Computed values

Q: What does HSE06 give for the Ir_Al defect in AlN (charge +1, spin 1/2, about C1 symmetry, nucleus: N with 3 Al at 1.87 to 1.92 Å and 1 Ir at 1.99 Å, 1.99 Å from the atom with the most spin)?
A: The smallest-magnitude principal value of the ¹⁴N hyperfine tensor is 2.60 MHz, the intermediate-magnitude principal value of the ¹⁴N hyperfine tensor is 4.96 MHz, the principal ¹⁴N hyperfine coupling constant of largest magnitude is 23.0 MHz and the core-polarization contribution to the ¹⁴N isotropic hyperfine coupling constant is -5.04 MHz.